First-principles data

amorphous SiO2 with 4.1 OH per nm², reaction [C2H5O]* + MoO2Cl2 → Cl* + [C2H5O]MoO2Cl at a full inhibitor layer of ethanol (bound by EtOH + OH* → C2H5O* + H2O; 3.4 per nm²), less one molecule per cell,, 1.45 nm² cell, gas at 10 Pa; transition-state theory on ωB97M-V//r²SCAN+rVV10 (remark: not checked against measurements; one patch of a glass that a learned potential made; the slab has a lower form; with estimated vibrations); common logarithm of the forward reaction rate coefficient (per second, from the adsorbed state) at 400 °C 4.4